DFT results

According to PBEsol+D3(BJ), C13H10P4O5 (space group C2) (remark: doubtful) has a hole effective mass mh* harmonically averaged over directions of 2.972 mₑ. According to mBEEF, IrNTe (space group P21/c) has a hole effective mass mh* harmonically averaged over directions of 0.674 mₑ. At the r2SCAN level, BAl6P2As5 (space group Imm2) (+1% biaxial strain in the (001) plane) shows a hole effective mass mh* harmonically averaged over directions of 0.321 mₑ, an E(ε) − E(0) of 1.768 meV atom⁻¹ and a mean in-plane normal stress in the tension-positive convention of 1.339 GPa. According to r2SCAN, Ir2SSeSn2 (space group Pc) (remark: doubtful) has a hole effective mass mh* harmonically averaged over directions of 0.334 mₑ.